Computed values

lead sulfide PbS (P2_1/m, no. 11), on the lattice of SnS; M06-SX; calculated E_gap: 1.43 eV [experimental value: unstrained PbS (phase not stated): band gap 0.41 eV (bulk crystal)]
AgSnBi intermetallic (I4mm, no. 107); N12-SX; calculated E_gap: 0.00 eV
PdBaS2O (Cmcm, no. 63); PBEsol; calculated E_gap: 0.00 eV
W2Rh2CoAl5 intermetallic (P-1, no. 2), C2/m order; HSE06; calculated E_gap: 0.00 eV
Ta3WB3 (R3m); MGGAC; calculated E_gap: 0.00 eV
Ca2Pd2Zn intermetallic (Immm, no. 71), +5.4% shear strain between [010] and [100]; BLYP; calculated E_gap: 0.00 eV
C14H20CuF12N2O2 (P2/c); r²SCAN; calculated E_gap: 1.66 eV
Sn2WMoS8 (P3m1); HSE06+D3(BJ) (remark: doubtful: the step to a band edge, which was taken from another method's bands, may not hold here); calculated E_gap: 0.26 eV
calcium vanadium oxide CaV2O6 (C2/m, no. 12); PBEsol; calculated E_gap: 2.79 eV
AgCuZn4 intermetallic (C2/m, no. 12), -4.5% biaxial strain in the (100) plane; HSE06 (remark: doubtful: it relaxed to a cell whose proportions differ from the given one's by over 8%); calculated E_gap: 0.00 eV
GeAsSe (Pnna, no. 52), +3% uniaxial strain along [100]; LDA; calculated E_gap: 1.26 eV
In4Sb2Se9 (Cm, no. 8); r²SCAN+rVV10; calculated E_gap: 0.22 eV
cesium molybdenum fluoride Cs2MoF5 (P4/mmm, no. 123); evGW0@r²SCAN; calculated E_gap: 5.26 eV
rubidium telluride RbTe (P-62m, no. 189); HSE06; calculated E_gap: 1.28 eV
Sn6H16O4P2 (P-1, no. 2); DD-RSH-CAM; calculated E_gap: 3.80 eV
Ti2RuNiSb2 (I-42d); PBEsol+DMFT; calculated E_gap: 0.34 eV
chromium platinum boride Cr2PtB2 (Immm, no. 71); HSEsol (remark: not the ground state; doubtful); calculated E_gap: 0.00 eV
Ag2CO3 (P2_1/m, no. 11); sX-LDA; calculated E_gap: 1.86 eV [experimental value: band gap 2.5 eV (monoclinic)]
SbAlF6 (R-3, no. 148); HSE06; calculated E_gap: 6.05 eV
COS (R3m), at 2 GPa; rVV10; calculated E_gap: 4.12 eV
delafossite CuYO2 (R-3m, no. 166), +2.4% biaxial strain in the (10-10) plane, other dimensions held; HSE06; calculated E_gap: 3.86 eV [experimental value: unstrained CuYO2 (phase not stated): optical gap 3.5 eV]
ordered CsPt2Se0.5S2.5 (Cm, no. 8); r²SCANh; calculated E_gap: 2.02 eV
CB4Cl6O (R3m, no. 160), at 1 GPa; B1WC; calculated E_gap: 5.30 eV
magnesium lead tin selenide Mg2PbSnSe4 (Pmm2, no. 25); PBEsol; calculated E_gap: 0.59 eV